Calculated properties

We ran r²SCAN+rVV10 on amorphous SiN:H (30.8 at.% Si, 43.4 at.% N and 25.8 at.% H, ρ = 2.3 g/cm³) (remark: a learned potential made the glass) and found that its harmonic heat capacity (500 K) is 1.16 J/(g K) and its harmonic heat capacity (600 K) is 1.25 J/(g K).
We ran r²SCAN+rVV10 on amorphous C:H (58 at.% C and 42 at.% H, ρ = 2.240 g/cm³) (remark: a learned potential made the glass) and found that its Young's modulus is 260.607 GPa, its mean coordination is 3.618, its mean bond length is 1.492 Å, its formation energy is 0.218 eV/atom and its pressure is 20.014 GPa.
We ran r²SCAN+rVV10 on amorphous La₂₁Ti₁₅.₈O₆₃.₂ (remark: a learned potential made the glass) and found that its harmonic heat capacity (500 K) is 0.483 J/(g K) and its harmonic heat capacity (600 K) is 0.497 J/(g K).
We ran r²SCAN+rVV10 on amorphous Hf31Y29Zr26Al14 oxide (remark: a learned potential made the glass) and found that its density is 6.41 g/cm³.